cubic VTiC2 (space group Fd-3m) by isotropic Eliashberg theory in r2SCAN -> superconducting transition temperature from isotropic Eliashberg theory 4.5 K
trigonal Ti6Al2N9H2 (space group P-3m1), spin-orbit: if heavy by isotropic Eliashberg theory in r2SCAN -> superconducting transition temperature from isotropic Eliashberg theory 7.3 K
rhombohedral Pt3B2 (space group R-3c), spin-orbit: if heavy by Eliashberg theory (on r2SCAN's linear response, with PBEsol's spin-orbit correction) -> superconducting transition temperature from isotropic Eliashberg theory 0.0 K, T_c (anisotropic Eliashberg, r2SCAN, any SOC correction included) 0.0 K, total EPC strength 0.23, Allen-Dynes logarithmic average frequency ω_ln (r2SCAN, any SOC correction included) 15.2 meV, r2SCAN electronic specific heat coefficient γ, including any spin-orbit correction 1.92 mJ/(mol K²), λ × mean-squared phonon energy from r2SCAN (SOC correction included, if any) 193 meV²
rhombohedral NiCoSi4 (space group R-3m), spin-orbit: if heavy by isotropic Eliashberg theory in r2SCAN -> superconducting transition temperature from isotropic Eliashberg theory 0.0 K
La2Cu2In (space group P4/mbm) by isotropic Eliashberg theory in r2SCAN -> superconducting transition temperature from isotropic Eliashberg theory 2.2 K
trigonal Ga5Ni3Ge (space group P3m1), spin-orbit: if heavy by isotropic Eliashberg theory in r2SCAN -> superconducting transition temperature from isotropic Eliashberg theory 0.3 K
rhombohedral WNbZr7 (space group R3), spin-orbit: if heavy by Eliashberg theory (on r2SCAN's linear response, with PBEsol's spin-orbit correction) -> superconducting transition temperature from isotropic Eliashberg theory 4.8 K, T_c (anisotropic Eliashberg, r2SCAN, any SOC correction included) 4.7 K, total EPC strength 0.81, Allen-Dynes logarithmic average frequency ω_ln (r2SCAN, any SOC correction included) 11.4 meV, r2SCAN electronic specific heat coefficient γ, including any spin-orbit correction 34.46 mJ/(mol K²), clean-limit London penetration depth (r2SCAN, with any spin-orbit correction) 87 nm
monoclinic RhMg3Y (space group P21/m) by isotropic Eliashberg theory in r2SCAN -> superconducting transition temperature from isotropic Eliashberg theory 0.0 K
monoclinic CaC (calcium monocarbide) (space group C2/c) by isotropic Eliashberg theory in r2SCAN -> superconducting transition temperature from isotropic Eliashberg theory 0.0 K
monoclinic Mo3C2 (space group C2/m) by isotropic Eliashberg theory in PBEsol -> superconducting transition temperature from isotropic Eliashberg theory 15.5 K [measured: Mo3C2 (complex hexagonal, P63/mmc): superconducting temperature = 8 K (transition midpoint)]
rhombohedral In3GeTe4 (space group R-3m), spin-orbit: if heavy by Eliashberg theory (on r2SCAN's linear response, with PBEsol's spin-orbit correction) -> superconducting transition temperature from isotropic Eliashberg theory 6.9 K, T_c (anisotropic Eliashberg, r2SCAN, any SOC correction included) 7.0 K, total EPC strength 1.21, Allen-Dynes logarithmic average frequency ω_ln (r2SCAN, any SOC correction included) 7.3 meV, r2SCAN electronic specific heat coefficient γ, including any spin-orbit correction 20.56 mJ/(mol K²), clean-limit London penetration depth (r2SCAN, with any spin-orbit correction) 70 nm
tetragonal InNb2Ta2 (space group I4/mmm) by isotropic Eliashberg theory in r2SCAN -> superconducting transition temperature from isotropic Eliashberg theory 1.9 K
tetragonal ReNb5Ti4 (space group P4/m) by isotropic Eliashberg theory in r2SCAN -> superconducting transition temperature from isotropic Eliashberg theory 11.2 K
hexagonal Tc3MoSc2 (space group P63/mmc) by isotropic Eliashberg theory in r2SCAN -> superconducting transition temperature from isotropic Eliashberg theory 4.5 K
tetragonal Pd4S (tetrapalladium sulfide) (space group P-421c) by isotropic Eliashberg theory in r2SCAN -> superconducting transition temperature from isotropic Eliashberg theory 0.1 K
tetragonal Nb5Hf2Te2 (space group I4/mmm), spin-orbit: if heavy by Eliashberg theory (on r2SCAN's linear response, with PBEsol's spin-orbit correction) -> superconducting transition temperature from isotropic Eliashberg theory 3.3 K, T_c (anisotropic Eliashberg, r2SCAN, any SOC correction included) 3.6 K, total EPC strength 0.67, Allen-Dynes logarithmic average frequency ω_ln (r2SCAN, any SOC correction included) 13.9 meV, r2SCAN electronic specific heat coefficient γ, including any spin-orbit correction 22.20 mJ/(mol K²), clean-limit London penetration depth (r2SCAN, with any spin-orbit correction) 61 nm